Calculated properties

## clean Si(001) 2×1 surface, four-dimer cell, reaction Si2H6(g) → SiH3* + SiH3* (dissociative adsorption; the two halves go to facing atoms of two dimer rows) at whichever two nearby dimer atoms give the lowest path (bare Si and bare Si), 1.18 nm² cell
rev-vdW-DF2//r2SCAN+rVV10 results
remark: not checked against measurements; a state with two lone dangling bonds may have a lower, spin-polarized form; its electronic state is in doubt
E(product) − E(separated reactants): -1.86 eV

## Ru(0001) with a terrace F coverage of 1.0 nm⁻², etch step *RuOF + *F → RuOF2(g) (the Ru is an adatom, and takes F from the terrace), 1.01 nm² cell
RPBE//r2SCAN+rVV10 results
remark: not checked against measurements; its electronic state is in doubt; the open-shell product is less sure
ΔE_rxn (to separated products): 3.21 eV

## Ir(111) with a terrace O coverage of 8.8 nm⁻², etch step *IrO + *O → IrO2(g) (the Ir is an adatom, and takes O from the terrace), 1.02 nm² cell
RPBE//r2SCAN+rVV10 results
remark: not checked against measurements; the open-shell product is less sure
ΔE_rxn (to separated products): 0.72 eV

## reaction Al(acac)(CH3)2* → Al(CH3)2* + acac* on Al-terminated θ-CuAl2(001), acac: acetylacetonate
RPBE//rev-vdW-DF2 results
remark: this method puts whole depositions too far uphill; the surface itself rearranges
energy change of the surface reaction, each species adsorbed on its own: 0.51 eV

## *MoO(NH2)(OH) → *MoO(H2O)(NH) on β-Mo2N(001) (Mo/N termination)
rev-vdW-DF2 results
remark: this method puts whole depositions too far uphill
energy change of the surface reaction, each species adsorbed on its own: 0.75 eV

## bare Cu(111) slab, reaction Hf(NMe2)4 → C8H23HfN4* + H* (by C-H scission; Hf(NMe2)4 = tetrakis(dimethylamido)hafnium) at a full inhibitor layer of methanesulfonic acid (bound by MeSO3H → CH3SO3* + ½ H2; 5.4 per nm²), less one molecule per cell,, 1.48 nm² cell
rev-vdW-DF2//r2SCAN+rVV10 results
remark: not checked against measurements; the inhibitors move aside, over an unknown barrier; the reference layer relaxed to a lower form
E(adsorbed products) − E(separated reactants): -1.56 eV

## Ti(0001) with a terrace Cl coverage of 5.1 nm⁻², etch step *TiCl2 + *Cl → TiCl3(g) (the Ti is an adatom, and takes Cl from the terrace), 1.19 nm² cell
rev-vdW-DF2//r2SCAN+rVV10 results
remark: not checked against measurements; its electronic state is in doubt; r2SCAN+rVV10's magnetism here may be an artefact; the product is barely a minimum
reaction energy to the adsorbed products, before desorption: 0.27 eV

## the reaction CH3C(CH2)CH2* → CH3C(CH)CH2* + H* on N-terminated ε-TaN(10-11)
rev-vdW-DF2 results
remark: not checked against measurements
energy change of the surface reaction, each species adsorbed on its own: -0.69 eV

## clean AlAs (110), reaction Sb (adatom) + As (top layer) → Sb (top layer) + As (adatom) (an adatom's exchange into the top layer), 1.36 nm² cell
HSE06-D3(BJ)//r2SCAN+rVV10 results
remark: not checked against measurements
energy of reaction: 0.57 eV

## amorphous HfO2 with 6.7 OH per nm², reaction [C4H9S]* + Hf(NMe2)4 → NMe2* + [C4H9S]Hf(NMe2)3 (Hf(NMe2)4 = tetrakis(dimethylamido)hafnium) at a full inhibitor layer of butanethiol (bound by BuSH + OH* → C4H9S* + H2O; 3.3 per nm²), 1.19 nm² cell
ωB97M-V//r2SCAN+rVV10 results
remark: not checked against measurements; one patch of a glass that a learned potential made
E(adsorbed products) − E(separated reactants): -0.47 eV
reaction energy from the separated reactants to the separated products: 0.06 eV

## decomposition of adsorbed COOH to adsorbed CO and adsorbed OH on Co/Si-terminated CoSi2(110)
rev-vdW-DF2 results
remark: not checked against measurements
energy change of the surface reaction, each species adsorbed on its own: -1.11 eV

## the reaction Rh(CH3CH(CH2)CH3)F2* → Rh(CH3CH(CH2)CH3)F* + F* on Al/Rh-terminated RhAl(110)
optB88-vdW//rev-vdW-DF2 results
remark: this method puts whole depositions too far uphill
energy change of the surface reaction, each species adsorbed on its own: -0.14 eV